Computed values

Mg2C3 (space group Pnnm) / r2SCANh / volume 12.5 Å³ per atom
TaHfC₂(101̄4) surface (space group R3̄m) / DFT-r2SCAN / specific surface energy 1.75 J/m²
InLaSe₂(001) surface (space group Amm2) / r2SCAN+rVV10 (remark: may be polar) / specific surface energy 0.70 J/m²
LiMg4GaSi (space group P4/mmm) / DFT-r2SCAN / net magnetization 0.00 μB/atom